Calculated properties

[r²SCAN+U] SrCo6O11 (P63/mmc): E_form = -1.37 eV/atom
[r2SCAN] Li4NH (I41/a): conduction-band Fröhlich electron–phonon coupling constant = 1.22, polaron binding energy for electrons = 99 meV, electron polaron effective mass = 0.65 m_e, valence-band Fröhlich constant = 3.20, hole polaron binding energy = 266 meV, hole-polaron mass m_pol = 6.9 m_e
[r2SCAN] Gd2Ti4O11 (C2/c): √⟨u²⟩ per Cartesian component for Gd at 298 K = 0.071 Å, √⟨u²⟩ per Cartesian component for Ti at 298 K = 0.067 Å, √⟨u²⟩ per Cartesian component for O at 298 K = 0.080 Å
[r²SCAN with spin–orbit coupling] CsAuSe3 (C2/c), p-type carriers (remark: The undoped crystal's own electrons and holes change the coefficient by 10 μV/K or more up to 10¹⁸ per cm³ at 900 K, and the second set's often at heavier doping and lower temperature too. Those values hang on the gap, and on giving electrons and holes the same relaxation time. r2SCAN usually makes a gap too narrow. HSE06 gives these bands a gap of 1.71 eV): thermoelectric power at 900 K and a carrier density of 1e+18 cm⁻³ = 696 μV K⁻¹, thermoelectric power at 900 K and a carrier density of 1e+19 cm⁻³ = 510 μV K⁻¹, thermoelectric power at 900 K and a carrier density of 1e+20 cm⁻³ = 316 μV K⁻¹, thermoelectric power at 900 K and a carrier density of 1e+21 cm⁻³ = 146 μV K⁻¹
[r²SCAN+U] CoPtF6 (P-31c), at 600 K: size of cubic forces relative to harmonic forces in per cent for classical thermal motion = 24, percentage contribution of four-phonon processes to the scattering of heat-carrying phonons = 15, percentage contribution of tunneling to thermal conductivity = 16
[r²SCAN+rVV10 and r²SCAN] ordered Mg0.5Hg0.25Zn0.25Se (I-42m) (remark: signs depend on the cell's orientation): piezoelectric charge coefficient d14 = -8.2 pC/N, piezoelectric charge coefficient d36 = -9.1 pC/N
[r²SCAN+U] NiAl2O4 (P4122): phonon cutoff frequency = 838 1/cm, ω_LO,max at Γ = 837 1/cm, average phonon wavenumber = 456 1/cm, Debye temp. (from avg. phonon frequency) = 874 K, largest gap in the phonon spectrum = 0 1/cm, zero-point energy = 84.8 meV atom⁻¹
[r²SCAN with spin–orbit coupling] PrTeCl (P4/nmm) (remark: The undoped crystal's own electrons and holes change the coefficient by 10 μV/K or more up to 10¹⁸ per cm³ at 600 K and up to 10¹⁹ at 900 K, and the second set's often at heavier doping and lower temperature too. Those values hang on the gap, and on giving electrons and holes the same relaxation time. r2SCAN usually makes a gap too narrow. In the DFT code and without spin-orbit coupling, HSE06 gives these bands a gap of 1.01 eV): intrinsic Seebeck coefficient at 300 K with DOS scattering = -87 μV K⁻¹, intrinsic Seebeck coefficient at 600 K with DOS scattering = -164 μV K⁻¹, intrinsic Seebeck coefficient at 900 K with DOS scattering = -180 μV K⁻¹
[r²SCAN+rVV10 and HSE06] C12H16F6N2O4V2 (P-1): ε_∞ = 2.82, RI = 1.68, birefringence = 0.392, R (below E_g) = 0.064, electronic polarizability volume = 34.7 Å³ per formula unit, maximum polar-mode LO frequency ω_LO = 3505 1/cm
[r2SCAN] Sr3AlN3 (P63/m), at 600 K: cutoff frequency for 50% of the phonon heat transport in 100 nm grains = 66 1/cm, cutoff frequency for 90% of the phonon heat transport in 100 nm grains = 161 1/cm
[r2SCAN] Mg2(AsO4)F (Cc) (remark: signs depend on the cell's orientation): Pockels coefficient r53 = 0.14 pm/V, Pockels coefficient r62 = -0.12 pm/V, Pockels coefficient r51 = 0.08 pm/V, Pockels coefficient r42 = -0.03 pm/V
[HSE06 with spin–orbit coupling] AgZn2AlSe4 (I-42m), conduction electrons: thermoelectric power at 900 K and a carrier density of 1e+18 cm⁻³ = -398 μV K⁻¹, thermoelectric power at 900 K and a carrier density of 1e+19 cm⁻³ = -209 μV K⁻¹, thermoelectric power at 900 K and a carrier density of 1e+20 cm⁻³ = -72 μV K⁻¹